- VCrS₄ (space group C2, #5): r2SCAN+rVV10 electron effective mass m* (in-plane) 2.0 m₀, electron effective mass mn* (density of states) 6.5 m₀, 300 K effective density of conduction-band states NC 4.2e+20 per cm³, energy difference from the first conduction band to the next with the same spin 0.06 eV, opposite-spin CB edge relative to the overall CB minimum 0.04 eV, hole effective mass mp* 1.3 m₀
- ZrGeTe₄ (space group Cmc2₁, #36): r2SCAN+rVV10 electron effective mass m* (in-plane) 0.37 m₀, electron effective mass mn* (density of states) 0.67 m₀, 300 K effective density of conduction-band states NC 1.4e+19 per cm³, spacing of the two lowest CBs 0.00 eV, hole effective mass mp* 0.49 m₀, hole mass mh along the layers 0.45 m₀
- TaScS₄ (space group C2/m, #12): r2SCAN+rVV10 electron effective mass m* (in-plane) 0.28 m₀, electron effective mass mn* (density of states) 0.64 m₀, 300 K effective density of conduction-band states NC 1.3e+19 per cm³, spacing of the two lowest CBs 1.17 eV, hole effective mass mp* 0.65 m₀, hole mass mh along the layers 1.3 m₀
- α-SnS (space group Pnma, #62): r2SCAN+rVV10 electron effective mass m* (in-plane) 0.20 m₀, electron effective mass mn* (density of states) 0.31 m₀, 300 K effective density of conduction-band states NC 4.4e+18 per cm³, spacing of the two lowest CBs 0.00 eV, hole effective mass mp* 0.26 m₀, hole mass mh along the layers 0.26 m₀ [observed: hole mass = 0.95 m_e (orthorhombic, density-of-states)]
- PdTeIBr (space group P1̄, #2): r2SCAN+rVV10 electron effective mass m* (in-plane) 0.55 m₀, electron effective mass mn* (density of states) 0.76 m₀, 300 K effective density of conduction-band states NC 1.7e+19 per cm³, spacing of the two lowest CBs 0.10 eV, hole effective mass mp* 0.99 m₀, hole mass mh along the layers 0.99 m₀
- ZnSeBr (space group P2/m, #10): r2SCAN+rVV10 electron effective mass m* (in-plane) 0.57 m₀, electron effective mass mn* (density of states) 0.81 m₀, 300 K effective density of conduction-band states NC 1.8e+19 per cm³, spacing of the two lowest CBs 1.10 eV, hole effective mass mp* 0.63 m₀, hole mass mh along the layers 0.47 m₀
- PuPS₄ (space group P1̄, #2): r2SCAN+rVV10 electron effective mass m* (in-plane) 5.4 m₀, electron effective mass mn* (density of states) 7.9 m₀, 300 K effective density of conduction-band states NC 5.6e+20 per cm³, energy difference from the first conduction band to the next with the same spin 0.04 eV, opposite-spin CB edge relative to the overall CB minimum 0.97 eV, hole effective mass mp* 17 m₀
- FeH2Cl2 (space group Cccm): r2SCAN+U+rVV10 electron effective mass m* (in-plane) 31 m₀, electron effective mass mn* (density of states) 18 m₀, 300 K effective density of conduction-band states NC 1.9e+21 per cm³, energy difference from the first conduction band to the next with the same spin 0.00 eV, hole effective mass mp* 5.1 m₀, hole mass mh along the layers 5.0 m₀
- BiAgO₂ (space group P2₁/m, #11): r2SCAN+rVV10 electron effective mass m* (in-plane) 0.53 m₀, electron effective mass mn* (density of states) 0.47 m₀, 300 K effective density of conduction-band states NC 8.1e+18 per cm³, spacing of the two lowest CBs 1.47 eV, hole effective mass mp* 1.4 m₀, hole mass mh along the layers 1.1 m₀
- BiSAt (space group P2₁/m, #11): r2SCAN+rVV10 electron effective mass m* (in-plane) 0.19 m₀, electron effective mass mn* (density of states) 0.34 m₀, 300 K effective density of conduction-band states NC 5.1e+18 per cm³, spacing of the two lowest CBs 0.92 eV, hole effective mass mp* 1.2 m₀, hole mass mh along the layers 1.0 m₀
- IrInH6 (space group C2): r2SCAN+rVV10 electron effective mass m* (in-plane) 0.73 m₀, electron effective mass mn* (density of states) 1.4 m₀, 300 K effective density of conduction-band states NC 4.4e+19 per cm³, spacing of the two lowest CBs 0.86 eV, hole effective mass mp* 0.57 m₀, hole mass mh along the layers 0.43 m₀
- CrOF (space group Pmmn): r2SCAN+U+rVV10 electron effective mass m* (in-plane) 1.1 m₀, electron effective mass mn* (density of states) 3.8 m₀, 300 K effective density of conduction-band states NC 1.9e+20 per cm³, energy difference from the first conduction band to the next with the same spin 0.14 eV, hole effective mass mp* 1.6 m₀, hole mass mh along the layers 1.0 m₀
- C₂H₄N₃O₄PZn (space group Pca2₁, #29): r2SCAN+rVV10 electron effective mass m* (in-plane) 2.7 m₀, electron effective mass mn* (density of states) 1.8 m₀, 300 K effective density of conduction-band states NC 6.2e+19 per cm³, spacing of the two lowest CBs 0.00 eV, hole effective mass mp* 7.4 m₀, hole mass mh along the layers 7.2 m₀
- C16H12N2O5Pb (space group C2/c): r2SCAN+rVV10 electron effective mass m* (in-plane) 1.9 m₀, electron effective mass mn* (density of states) 6.8 m₀, 300 K effective density of conduction-band states NC 4.5e+20 per cm³, spacing of the two lowest CBs 0.00 eV, hole effective mass mp* 2.4 m₀, hole mass mh along the layers 1.6 m₀
- CH₂HgN₅ (space group P2₁/c, #14): r2SCAN+rVV10 electron effective mass m* (in-plane) 0.67 m₀, electron effective mass mn* (density of states) 0.92 m₀, 300 K effective density of conduction-band states NC 2.2e+19 per cm³, spacing of the two lowest CBs 0.34 eV, hole effective mass mp* 1.4 m₀, hole mass mh along the layers 1.6 m₀
- SnHg₂Br₆ (space group P1̄, #2): r2SCAN+rVV10 electron effective mass m* (in-plane) 0.78 m₀, electron effective mass mn* (density of states) 2.0 m₀, 300 K effective density of conduction-band states NC 7.4e+19 per cm³, spacing of the two lowest CBs 0.21 eV, hole effective mass mp* 1.8 m₀, hole mass mh along the layers 1.4 m₀
- InOBr (space group Pmmn, #59): r2SCAN+rVV10 electron effective mass m* (in-plane) 0.28 m₀, electron effective mass mn* (density of states) 0.28 m₀, 300 K effective density of conduction-band states NC 3.8e+18 per cm³, spacing of the two lowest CBs 2.47 eV, hole effective mass mp* 1.2 m₀, hole mass mh along the layers 0.85 m₀
- NpIn₂PbCl₈ (space group P2/m, #10): r2SCAN+rVV10 electron effective mass m* (in-plane) 10 m₀, electron effective mass mn* (density of states) 5.6 m₀, 300 K effective density of conduction-band states NC 3.4e+20 per cm³, energy difference from the first conduction band to the next with the same spin 0.00 eV, opposite-spin CB edge relative to the overall CB minimum 0.64 eV, hole effective mass mp* 2.3 m₀
- RbN₂H₆I (space group C2/c, #15): r2SCAN+rVV10 electron effective mass m* (in-plane) 0.39 m₀, electron effective mass mn* (density of states) 0.39 m₀, 300 K effective density of conduction-band states NC 6.1e+18 per cm³, spacing of the two lowest CBs 1.81 eV, hole effective mass mp* 4.8 m₀, hole mass mh along the layers 10 m₀
- In₂MnBiS₆ (space group P2₁/m, #11): r2SCAN+rVV10 electron effective mass m* (in-plane) 1.4 m₀, electron effective mass mn* (density of states) 3.7 m₀, 300 K effective density of conduction-band states NC 1.8e+20 per cm³, energy difference from the first conduction band to the next with the same spin 0.11 eV, hole effective mass mp* 4.5 m₀, hole mass mh along the layers 3.5 m₀
- Mg3(AsO4)2·8H2O (space group C2/m): r2SCAN+rVV10 electron effective mass m* (in-plane) 0.48 m₀, electron effective mass mn* (density of states) 0.49 m₀, 300 K effective density of conduction-band states NC 8.5e+18 per cm³, spacing of the two lowest CBs 1.71 eV, hole effective mass mp* 22 m₀, hole mass mh along the layers 18 m₀
- C₇H₃NO₄Pb (space group P2₁/c, #14): r2SCAN+rVV10 electron effective mass m* (in-plane) 6.8 m₀, electron effective mass mn* (density of states) 5.5 m₀, 300 K effective density of conduction-band states NC 3.2e+20 per cm³, spacing of the two lowest CBs 0.00 eV, hole effective mass mp* 4.5 m₀, hole mass mh along the layers 3.3 m₀
- NpInI₆ (space group C2, #5): r2SCAN+rVV10 electron effective mass m* (in-plane) 1.6 m₀, electron effective mass mn* (density of states) 2.5 m₀, 300 K effective density of conduction-band states NC 1e+20 per cm³, energy difference from the first conduction band to the next with the same spin 0.02 eV, hole effective mass mp* 17 m₀, hole mass mh along the layers 21 m₀
- C10H8N2O8Se2V2 (space group P-1): r2SCAN+rVV10 electron effective mass m* (in-plane) 9.2 m₀, electron effective mass mn* (density of states) 6.2 m₀, 300 K effective density of conduction-band states NC 3.8e+20 per cm³, energy difference from the first conduction band to the next with the same spin 0.01 eV, hole effective mass mp* 34 m₀, hole mass mh along the layers 30 m₀